crystal, symmetry, case, theory, remark, defect formation energy [eV]
TiCoSi, P4/nmm, "neutral vacancy on the Co sublattice, 24-atom cell, μi = μi(pure element)", PBEsol, -, 2.32
TaW3S4Se4, Imm2, "neutral Ta self-interstitial, 24-atom cell, μi = μi(pure element)", r²SCAN+D3(BJ), "doubtful: the cells may differ in a second way, such as a distortion that only some of them made, so their differences needn't come from the stated change", 1.02
ZrWN, P4/nmm, "neutral vacancy on the Zr sublattice, 24-atom cell, μi = μi(pure element)", SevenNet-l3i5 (machine-learned potential), -, 2.25
ordered Mg0.5Zn0.5GaAlO4, Imm2, "neutral Mg-on-Ga antisite, 28-atom cell, μi = μi(pure element)", r2SCAN, -, 0.59